r²SCAN run on KIO4 in I41/amd, No. 141 finished: ρ_calc = 3.21 g/cm^3, cohesive energy (E_coh) = 2.95 eV per atom; vs measured: KIO4 (tetragonal, I41/a): density = 3.618 g/cm³ (288 K)
r²SCAN run on Sc2NiIr5B2 in P4/mbm, No. 127, nonmagnetic calculation finished: ρ_calc = 14.41 g/cm^3, cohesive energy (E_coh) = 6.81 eV per atom, density of states at the Fermi energy = 0.58 per eV per atom
r²SCAN run on LiCdP in Pnma, No. 62 finished: ρ_calc = 4.34 g/cm^3, signed distance to the hull of all other phases (positive above) = 48 meV per atom, cohesive energy (E_coh) = 2.53 eV per atom
r²SCAN run on PaSiN3 in R-3c, No. 167 finished: ρ_calc = 9.90 g/cm^3, signed distance to the hull of all other phases (positive above) = 281 meV per atom, cohesive energy (E_coh) = 6.42 eV per atom
r2SCAN+rVV10 run on Cs5Pb3F15 in P63mc, No. 186 finished: ρ_calc = 5.56 g/cm^3, signed distance to the hull of all other phases (positive above) = 44 meV per atom, cohesive energy (E_coh) = 3.82 eV per atom
GGA-PBE run on Na2Pt in P6/mmm, No. 191 finished: ρ_calc = 6.89 g/cm^3, cohesive energy (E_coh) = 2.70 eV per atom, density of states at the Fermi energy = 0.26 per eV per atom
r2SCAN+U run on CuCo2O3 in P-3m1, No. 164 finished: ρ_calc = 6.42 g/cm^3, signed distance to the hull of all other phases (positive above) = 111 meV per atom, density of states at the Fermi energy = 0.09 per eV per atom
r²SCAN run on LiNbO3-type NiTiO3 finished: ρ_calc = 5.14 g/cm^3, signed distance to the hull of all other phases (positive above) = -4 meV per atom, cohesive energy (E_coh) = 6.04 eV per atom; vs measured: NiTiO3 (R-3): density = 5.08 g/cm³